interstitially incorporated Pd in amorphous Cu50Zr50, largest interstitial voids as initial sites, relaxed, arithmetic mean over sites; RPBE on r2SCAN geometries (remark: not checked against measurements; a learned potential made the glass; other atoms move most in some hops); saddle-point energy of the lowest-barrier hop relative to bulk Pd: -0.13 eV
interstitially incorporated Li in amorphous W36Si14N50, largest interstitial voids as initial sites, relaxed, arithmetic mean over sites; PBEsol on r2SCAN geometries (remark: the same calculation in r2SCAN missed its lab check; a learned potential made the glass; an estimate, as the glass settled further at some sites; single hops understate the barrier to diffusion); saddle-point energy of the lowest-barrier hop relative to bulk Li: -0.46 eV
interstitially incorporated Nb in amorphous Ta50Si20N30, largest interstitial voids as initial sites, relaxed, arithmetic mean over sites; PBEsol on r2SCAN geometries (remark: the same calculation in r2SCAN missed its lab check; a learned potential made the glass; an estimate, as the glass settled further at some sites; single hops understate the barrier to diffusion); saddle-point energy of the lowest-barrier hop relative to bulk Nb: 1.69 eV
an extra Zr atom in amorphous Ru72B28, relaxed from the largest voids, mean over sites; r2SCAN (remark: not checked against measurements; a learned potential made the glass; some hops don't start from their lowest state; other atoms move most in some hops); saddle-point energy of the lowest-barrier hop relative to bulk Zr: 1.11 eV
interstitially incorporated Na in amorphous Ta4N5, largest interstitial voids as initial sites, relaxed, arithmetic mean over sites; RPBE on r2SCAN geometries (remark: the same calculation in r2SCAN missed its lab check; a learned potential made the glass; the glass settled further at some sites; an estimate, as the glass settled further at some sites; single hops understate the barrier to diffusion); saddle-point energy of the lowest-barrier hop relative to bulk Na: 2.37 eV
interstitially incorporated Ge in amorphous Ru80P20, largest interstitial voids as initial sites, relaxed, arithmetic mean over sites; r2SCAN (remark: not checked against measurements; a learned potential made the glass; other atoms move most in some hops); saddle-point energy of the lowest-barrier hop relative to bulk Ge: 1.36 eV
interstitially incorporated W in amorphous W50Si20N30, largest interstitial voids as initial sites, relaxed, arithmetic mean over sites; RPBE on r2SCAN geometries (remark: the same calculation in r2SCAN missed its lab check; a learned potential made the glass; an estimate, as the glass settled further at some sites; other atoms move most in some hops; single hops understate the barrier to diffusion); saddle-point energy of the lowest-barrier hop relative to bulk W: 2.35 eV
interstitially incorporated Ti in amorphous Ru72B28, largest interstitial voids as initial sites, relaxed, arithmetic mean over sites; r2SCAN (remark: not checked against measurements; a learned potential made the glass; other atoms move most in some hops); saddle-point energy of the lowest-barrier hop relative to bulk Ti: 0.60 eV